Calculated properties

[r2SCAN+rVV10] N-modified Cu(100) (adatom coverage 0.25 ML) (remark: the added element's arrangement is assumed): mean d-band energy of surface-layer Cu relative to the Fermi energy = -2.86 eV
[r2SCAN+rVV10] Ir3Cu surface alloy on Ir(111), confined to the top layer (remark: the added element's arrangement is assumed): mean d-band energy of surface-layer Cu relative to the Fermi energy = -2.48 eV, mean d-band energy of surface-layer Ir relative to the Fermi energy = -2.13 eV